{"compound": "orthorhombic Hf0.5Zr0.5O2(100) film on an amorphous SiO2 substrate", "system": "Si atom (bonded to 4 O at 1.56 to 1.69 Å; 2.9 Å from the defect's centre; 1.0 Å into the amorphous SiO2 from the interface) at an O vacancy with added Cl (charge +1; 0.1 Å into the amorphous SiO2 from the interface) in a stack", "method": "r²SCAN ΔSCF on HSE06 geometries", "remark": "atoms' shifts narrowly missed their lab check; one small model of the interface; the alloy is an ordered stand-in; the frozen core made Si's shifts 12% too large in test molecules", "defect-induced shift in the Si 2p binding energy of the same atom [eV]": 0.52}
{"compound": "SiO2(101) surface (α-cristobalite) bearing 4.9 OH/nm² as single silanols", "system": "reaction O-H* + ReF6 → O-ReF5* + HF (first ligand exchange), slab model with a 1.63 nm² lateral cell", "method": "transition-state theory on HSE06-D3(BJ)//r²SCAN+rVV10 with a ωB97M-V cluster correction", "remark": "r2SCAN+rVV10 missed its lab check on barriers", "log10 of the gas-surface reaction rate in s⁻¹ per free site at a reactant gas pressure of 1 Torr and 100 °C": -3.4, "log10 of the gas-surface reaction rate in s⁻¹ per free site at a reactant gas pressure of 1 Torr and 200 °C": -2.8, "log10 of the gas-surface reaction rate in s⁻¹ per free site at a reactant gas pressure of 1 Torr and 300 °C": -2.3, "log10 of the gas-surface reaction rate in s⁻¹ per free site at a reactant gas pressure of 1 Torr and 400 °C": -2.0, "log10(k/s⁻¹) from the adsorbed state at 100 °C": 3.7, "log10(k/s⁻¹) from the adsorbed state at 200 °C": 5.2}
{"compound": "the reaction HfBr4* + SiI3* → HfBr3* + SiBrI3* on Si-terminated HfSi(210) (axes b < c < a)", "method": "RPBE//rev-vdW-DF2", "remark": "an adsorbate has partly split; close to its periodic image, so may depend on the cell's size; only an estimate, as no saddle converged; a reactant or product has no intact minimum", "energy barrier measured from the isolated adsorbed reactants [eV]": 0.97}
{"compound": "substitutional Re on the Sn site in freestanding 1T-SnS2 monolayer", "method": "rev-vdW-DF2", "remark": "such values missed their lab check", "(2+/+) level relative to the valence band maximum [eV]": -0.40, "(2+/+) level's depth below the conduction band minimum [eV]": 1.88, "ε(+2/+1) vs. vacuum [eV]": -7.35, "(+/0) level relative to the valence band maximum [eV]": 0.35, "(+/0) level's depth below the conduction band minimum [eV]": 1.13, "ε(+1/0) vs. vacuum [eV]": -6.60}
{"compound": "zinc-blende AlAs", "space_group": "F-43m", "system": "Al on As's site, net spin 2 μB at charge +2 and 3 μB at charge +1", "method": "DD-r²SCAN", "remark": "one charge is never the lowest (negative U); such barriers missed their lab check, and real ones can be far lower", "ΔEb for hole capture, q = +1 (classical, from potential energy curves along the configuration coordinate) [eV]": 0.07}
{"compound": "polar orthorhombic HfO2", "space_group": "#29", "system": "N–Mg complex (NO–MgHf), q = +2, S = 1/2, 3-fold coordinated O site with a mean Hf–O distance of 2.10 Å, approximate C1 symmetry", "method": "r²SCAN on HSE06 geometries", "remark": "the electron may be partly the host's own", "net unpaired spin on all hafnium atoms combined [electrons]": 0.03, "net unpaired spin on all magnesium atoms combined [electrons]": 0.00, "net unpaired spin on all nitrogen atoms combined [electrons]": 0.58, "net unpaired spin on all oxygen atoms combined [electrons]": 0.39}
{"compound": "regular Si-O bond near the interface of SiO2 on the polar faces of Al0.25Ga0.75N", "system": "1.4 Å into the amorphous SiO2 from interface 2, the N face, (000-1), of Al0.25Ga0.75N against SiO2, total charge 0, reaction: Si-O + H2 → Si-H + H-O", "method": "DFT (r2SCAN)", "remark": "one path at one site in one model; the bonds that change differ from those named; the products have a lower arrangement; not checked against measurements", "final-state energy, EFS, with the bare neutral site and H2 in the gas phase as the energy zero [eV]": 1.81}
{"compound": "ZnSe", "system": "Cu atom occupying a Zn lattice site (CuZn), N↑ − N↓ equivalent to 1 μB at q = 0 and 0 μB at q = -1", "method": "hybrid DFT (HSE06)", "remark": "such values missed their lab check", "free-to-bound emission linewidth at 0 K (electron capture in charge state 0) [eV]": 0.15, "emission bandwidth at 0 K for hole capture by a center of charge -1 [eV]": 0.14}
{"compound": "gas-phase ligand exchange via proton transfer RhF6 + CH3CH(CH3)OH → Rh(CH3CH(CH3)O)F5 + HF", "method": "PW6B95-D3(BJ)//ωB97X-D3(BJ)", "remark": "the same calculation in ωB97M-V missed its lab check on transition metals' reaction enthalpies; spin-contaminated; a ground state's spin is unsure; a species has a lower, rearranged form", "298 K reaction enthalpy [kJ mol⁻¹]": -136.0}
{"compound": "W(110), with half a layer of O in threefold hollows (2×1)", "system": "band of the skeletal bend at N bonded to two C and two W (mixed with the rock of CH3 bonded to N; symmetric W-N stretch of N bonded to two C and two W; the higher in wavenumber of 2 such; one mode per cell) at the reacting site after the step SiMe3(NMe2) → SiMe3* + NMe2*, 1.1 nm² cell", "method": "r²SCAN+rVV10", "remark": "the product may have lower forms", "assigned motion's contribution to the vibrational band [%]": 50}
{"compound": "gas-phase insertion MoCp2Cl2 + SiF2 → Mo(SiClF2)Cp2Cl", "method": "PW6B95-D3(BJ)//ωB97X-D3(BJ)", "remark": "the same calculation in ωB97M-V missed its lab check on transition metals' reaction enthalpies", "298 K reaction enthalpy [kJ mol⁻¹]": -255.7}
{"compound": "amorphous indium zinc oxide with an atomic In:Zn ratio of 5:1", "system": "O atom (bonded to 3 In and 1 Zn; to 3 In without the defect; 2.66 Å from the defect) at interstitial H (charge -1; as H on metal; nearest metals In at 1.8 Å, In at 1.9 Å, In at 3.0 Å, In at 3.5 Å and Zn at 3.6 Å)", "method": "DFT (r2SCAN)", "remark": "not checked against measurements; a learned potential made the glass; usually not the lowest form at this charge; without the cell's charged background, about 0.2 eV higher per unit of positive charge; with the core hole its sign may differ", "O 1s binding energy shift in the initial-state approximation, relative to the O mean in the pristine film [eV]": 0.40, "defect-induced initial-state shift in the O 1s binding energy of the same atom [eV]": -0.04}
{"compound": "amorphous InGaZnO4 (cooled at 270 K/ps)", "system": "O atom (bonded to 2 In, 1 Ga and 1 Zn; 3.53 Å from the defect) at an O vacancy with one H 3.5 Å away (charge -1; as H on metal; the missing O was bonded to 1 In and 3 Zn; the metals nearest to the vacant site are In at 1.6 Å, In at 1.8 Å, Zn at 2.0 Å, Zn at 3.6 Å and In at 3.9 Å)", "method": "HSE06 on r²SCAN geometries", "remark": "such values missed their lab check; a learned potential made the glass; metals trap two of the electrons, and in HSE06 such forms are almost never as stable as charge +1; includes a lasting rearrangement of the glass", "electric quadrupole coupling constant C_Q of the O-17 nucleus [MHz]": -3.77}
{"compound": "clean (100) face of silicon with p(2×2)-ordered buckled dimers", "system": "band of the C-C stretch of CH bonded to two C and Hf (mixed with the rock of CH3 bonded to N; the lower in wavenumber of 2 such; one mode per cell) at the reacting site after the step HfCp(NMe2)3 → Hf(C5H5)(NMe2)2* + NMe2*, computational cell 1.2 nm² in area", "method": "rev-vdW-DF2", "remark": "the product may have lower forms", "mean bond distance of the stretching bonds [Å]": 1.423}
{"compound": "the aqueous conversion of [Ge(C4H4O5)(OH)3]⁻ (trigonal bipyramidal, singlet, ligand bound by 1 alcohol O and 1 carboxyl O, protonated at carboxyl O) to [Ge(C4H3O5)(OH)2]⁻ (square pyramidal, singlet, ligand bound by 1 alcohol O and 2 carboxyl O)", "system": "balanced by liquid water; ligand, in any protonation state: L-malate", "method": "LC-ωPBE-D3(BJ)/SMD//B3LYP-D4 with no outer waters", "remark": "not checked against measurements", "standard Gibbs free energy change at 25 °C [kJ mol⁻¹]": 15.2}
{"compound": "antipolar orthorhombic (Pbca) HfO2 with Y on 12.5% of the cation sites and compensating vacancies on 3.12% of the O sites, with the dopants filling adjacent cation planes in turn, normal to the polar phase's c axis", "system": "stress-free, Hf28Y4O62 cell", "method": "DFT-LDA", "remark": "not checked against measurements; a more distorted form of the stress-free polar phase is lower", "energy relative to the polar orthorhombic Pca2_1 phase [meV per formula unit]": -21.5}